DFT results

formula	symmetry	theory	remark	formation energy per atom [eV/atom]	experiment
Y3GeN3O2	Fmm2	r2SCAN	-	-2.13	-
α-zinc phosphide	-	PBEsol	-	-0.17	formation enthalpy -159 kJ/mol (tetragonal, 298 K)
In2Au2O3Te3	C2	RPBE	doubtful: it includes the strain energy of another functional's geometry	-0.37	-
CuAlSn2O6	R3	MACE-MPA-0 (machine-learned potential)	-	-1.78	-
SnC5Si2	P3m1	PBE	-	0.82	-
SrCaTi2O6	I-42m	MACE-MPA-0 (machine-learned potential)	-	-3.28	-
Ba4TiSn3O12	Im-3m	PBE	-	-2.40	-
CoNiGe2	Pmc21	PBE	doubtful: it includes the strain energy of another functional's geometry	-0.24	-